First-principles data

At the r²SCAN+rVV10 level, bct Sn (I4/mmm, no. 139) shows a quadrupolar splitting (QS) of tin-119 of 0.22 mm/s.